Within ωB97M-V//ωB97X-D3(BJ), gaseous InH2 (name: indium dihydride) is found to have a weight of In-centered 5p orbitals in the vertical-ionization hole orbital of 50 %, a weight of In-centered 5s orbitals in the vertical-ionization hole orbital of 22 %, a weight of H-centered 1s orbitals in the vertical-ionization hole orbital of 20 %, a share of the vertical-ionization hole orbital not accounted for by the isolated atoms' occupied shells of 7 % and an rms radius of the orbital vacated by ionization without geometry relaxation of 1.8 Å.